| formula | system | theory | remark | Bader charge of the reacting Cu atom at the transition state [e] | Bader charge of the reacting C atom at the transition state [e] | Bader charge of the reacting S atom at the transition state [e] |
|---|---|---|---|---|---|---|
| clean Cu(111) surface | reaction C3H4F3S* → C3H4F3* + S* at a full inhibitor layer of CF3C2H4SH (bound by CF3C2H4SH → C3H4SF3* + ½ H2; 6.1 per nm²), lateral cell area: 1.48 nm² | r2SCAN+rVV10 | a structure isn't fully relaxed | 0.31 | -0.15 | -0.60 |